Calculated properties

When CoCr<sub>2</sub>Se<sub>3</sub>S [Cm, No. 8] is calculated with r2SCAN meta-GGA, the convex hull distance ΔE<sub>hull</sub> is 43 meV per atom, the cohesion energy is 3.90 eV atom⁻¹ and the density ρ is 5.58 g/cm³.